Computed values

Q: What does GGA-PBE give for the (010) surface of ScVB2 (P21/m) (6.1 Å film) (remark: doubtful: it includes the strain energy of another functional's geometry)?
A: The specific surface energy is 2.6 J/m^2.

Task: estimate the GGA-PBE result for the (010) facet of Al₃Ga₂ScN₆ (C2/m) (8.9 Å thick film).
Answer: specific surface energy 2.5 J/m^2